BiMg2ScO6 [R3] / r2SCAN / electron effective mass for density of states calculations 0.61 mₑ / effective DOS Nc (T = 300 K) 1.2e+19 per cm³ / CB1–CB2 separation 3.40 eV / effective mass of a hole (m*h) 4.5 mₑ / effective hole mass for density of states calculations 14 mₑ / effective density of states at the valence band edge at 300 K 1.3e+21 per cm³
BaAl2TiO6 [C2/c] / r2SCAN / electron effective mass for density of states calculations 20 mₑ / effective DOS Nc (T = 300 K) 2.3e+21 per cm³ / CB1–CB2 separation 0.00 eV / effective mass of a hole (m*h) 7.6 mₑ / effective hole mass for density of states calculations 9.5 mₑ / effective density of states at the valence band edge at 300 K 7.3e+20 per cm³
TlCmTe2 [R-3m] / r2SCAN+rVV10 / electron effective mass for density of states calculations 1.9 mₑ / effective DOS Nc (T = 300 K) 6.4e+19 per cm³ / ΔE to next CB (same spin) 0.25 eV / effective mass of a hole (m*h) 0.30 mₑ / effective hole mass for density of states calculations 0.30 mₑ / effective density of states at the valence band edge at 300 K 4.1e+18 per cm³
RbNp2Cl6 [P-1] / r2SCAN+rVV10 / electron effective mass for density of states calculations 20 mₑ / effective DOS Nc (T = 300 K) 2.2e+21 per cm³ / ΔE to next CB (same spin) 0.03 eV / effective mass of a hole (m*h) 13 mₑ / effective hole mass for density of states calculations 9.1 mₑ / effective density of states at the valence band edge at 300 K 6.9e+20 per cm³
Tl4ZrS4 [P-1] / r2SCAN+rVV10 / electron effective mass for density of states calculations 1.2 mₑ / effective DOS Nc (T = 300 K) 3.2e+19 per cm³ / CB1–CB2 separation 0.14 eV / effective mass of a hole (m*h) 1.8 mₑ / effective hole mass for density of states calculations 3.1 mₑ / effective density of states at the valence band edge at 300 K 1.3e+20 per cm³
NaNi2(SeO4)2(OH)·H2O [Cm] / r2SCAN+U / electron effective mass for density of states calculations 0.58 mₑ / effective DOS Nc (T = 300 K) 1.1e+19 per cm³ / ΔE to next CB (same spin) 0.54 eV / effective mass of a hole (m*h) 21 mₑ / effective hole mass for density of states calculations 14 mₑ / effective density of states at the valence band edge at 300 K 1.3e+21 per cm³
Mg3SeO6 [R-3] / r2SCAN / electron effective mass for density of states calculations 0.56 mₑ / effective DOS Nc (T = 300 K) 1e+19 per cm³ / CB1–CB2 separation 0.96 eV / effective mass of a hole (m*h) 6.4 mₑ / effective hole mass for density of states calculations 13 mₑ / effective density of states at the valence band edge at 300 K 1.2e+21 per cm³
AlV3O9 [C2/c] / r2SCAN / electron effective mass for density of states calculations 5.1 mₑ / effective DOS Nc (T = 300 K) 2.9e+20 per cm³ / CB1–CB2 separation 0.04 eV / effective mass of a hole (m*h) 7.0 mₑ / effective hole mass for density of states calculations 10 mₑ / effective density of states at the valence band edge at 300 K 8e+20 per cm³
Cr2O(PO4) [C2/c] / r2SCAN+U / electron effective mass for density of states calculations 5.1 mₑ / effective DOS Nc (T = 300 K) 2.9e+20 per cm³ / ΔE to next CB (same spin) 0.24 eV / effective mass of a hole (m*h) 12 mₑ / effective hole mass for density of states calculations 15 mₑ / effective density of states at the valence band edge at 300 K 1.5e+21 per cm³
CaLaAsTe [R3m] / r2SCAN+rVV10 / electron effective mass for density of states calculations 1.0 mₑ / effective DOS Nc (T = 300 K) 2.6e+19 per cm³ / CB1–CB2 separation 1.66 eV / effective mass of a hole (m*h) 0.73 mₑ / effective hole mass for density of states calculations 1.1 mₑ / effective density of states at the valence band edge at 300 K 3e+19 per cm³
Cs2OsO3 [P63/mmc] / r2SCAN+rVV10 / electron effective mass for density of states calculations 43 mₑ / effective DOS Nc (T = 300 K) 7.1e+21 per cm³ / ΔE to next CB (same spin) 0.00 eV / effective hole mass for density of states calculations 36 mₑ / effective density of states at the valence band edge at 300 K 5.5e+21 per cm³ / energy separation to the next valence band of the same spin 0.00 eV
Cs3ErSc2Te6 [C2/m] / r2SCAN+rVV10 / electron effective mass for density of states calculations 1.5 mₑ / effective DOS Nc (T = 300 K) 4.4e+19 per cm³ / CB1–CB2 separation 0.17 eV / effective mass of a hole (m*h) 0.48 mₑ / effective hole mass for density of states calculations 0.99 mₑ / effective density of states at the valence band edge at 300 K 2.5e+19 per cm³
LaFePoO6 [P-31c] / r2SCAN+U / electron effective mass for density of states calculations 1.2 mₑ / effective DOS Nc (T = 300 K) 3.4e+19 per cm³ / ΔE to next CB (same spin) 0.04 eV / effective mass of a hole (m*h) 6.4 mₑ / effective hole mass for density of states calculations 8.9 mₑ / effective density of states at the valence band edge at 300 K 6.6e+20 per cm³
CsNaPbCl6 [P312] / r2SCAN+rVV10 / electron effective mass for density of states calculations 2.0 mₑ / effective DOS Nc (T = 300 K) 7.3e+19 per cm³ / CB1–CB2 separation 4.60 eV / effective mass of a hole (m*h) 29 mₑ / effective hole mass for density of states calculations 29 mₑ / effective density of states at the valence band edge at 300 K 3.9e+21 per cm³
Rb3K2ReO6 [C2/m] / r2SCAN / electron effective mass for density of states calculations 2.2 mₑ / effective DOS Nc (T = 300 K) 8e+19 per cm³ / CB1–CB2 separation 0.19 eV / effective mass of a hole (m*h) 9.5 mₑ / effective hole mass for density of states calculations 22 mₑ / effective density of states at the valence band edge at 300 K 2.6e+21 per cm³
LiAg3TiSe4 [P-43m] / r2SCAN+rVV10 / electron effective mass for density of states calculations 4.0 mₑ / effective DOS Nc (T = 300 K) 2e+20 per cm³ / CB1–CB2 separation 0.21 eV / effective mass of a hole (m*h) 0.71 mₑ / effective hole mass for density of states calculations 1.7 mₑ / effective density of states at the valence band edge at 300 K 5.3e+19 per cm³